Simulation summary

DFT (r2SCAN) run on amorphous indium gallium zinc oxide with an atomic ratio of In:Ga:Zn = 1:1:2, O atom (bonded to 1 In, 1 Ga and 1 Zn; 3.01 Å from the defect) at interstitial H (charge -1; as H on metal; nearest metals Zn at 1.7 Å, Ga at 1.7 Å, Zn at 2.6 Å, Ga at 3.2 Å and In at 3.3 Å) (remark: not checked against measurements; a learned potential made the glass; usually not the lowest form at this charge; includes a lasting rearrangement of the glass; without the cell's charged background, about 0.2 eV higher per unit of positive charge; with the core hole its sign may differ) finished: initial-state ΔBE(O 1s) vs. the O mean in the defect-free film = -0.43 eV, initial-state O 1s core-level binding energy shift relative to the same atom in the defect-free structure = 0.09 eV
r²SCAN molecular dynamics run on Cl-Si(100)(2×1) with one Si-Cl bond on each dimer atom, one impact of a neutral 50 eV Ar atom, incident at 30° from the normal, on a line that passes 1.19 Å from Cl 1.9 Å above the top and 1.03 Å from Si 1.2 Å below the top, slab at 0 K, depths below the host's highest atom, negative above it (remark: one trajectory, not a mean) finished: potential energy change ΔV at 340 fs along the trajectory = 24.35 eV, potential energy change ΔV at 466 fs along the trajectory = 21.74 eV
DFT (r2SCAN) run on SiC (silicon carbide) [F-43m], (100) equi-biaxial tensile straining with free Poisson relaxation perpendicular to the plane finished: tension-positive in-plane direct stress along [010] at the highest stress reached = 55.2 GPa, tension-positive in-plane direct stress at right angles to [010] at the highest stress reached = 55.2 GPa, min. Si-C distance at max. stress (neighbors defined at zero strain) = 2.15 Å, longest Si-C distance at maximum stress among pairs that are neighbours in the undeformed lattice = 2.15 Å
PBE0-D3(BJ) run on gas-phase reaction Al(Me-amd)(CH3)2 → Al(CH3)3 + CH3NCNCH3, Me-amd: N,N'-dimethylacetamidinate (remark: the same calculation in ωB97M-V missed its lab check on main-group barriers; the saddle lies below the separated products; a bond opens before this saddle, over an unknown barrier) finished: activation entropy ΔS‡ at 298 K, 1 bar, one step = 16 J/(mol K)